Mg₂Al₂Se₃Te₂ (P3̄m1); PET-OMAD-S+D3(BJ) (machine-learned potential); V/N: 24.4 Å³/atom
NaLuSb₂O₆ (R3); SevenNet-l3i5 (machine-learned potential); V/N: 14.5 Å³/atom